Simulation summary

formula & space group & functional & calculated widest gap near the Fermi level [eV] & calculated gap between filled and empty levels [eV] \\
\hline
BeZnO$_2$ & I$\bar{4}$2d, No. 122 & r²SCAN & 3.224 & 3.224 \\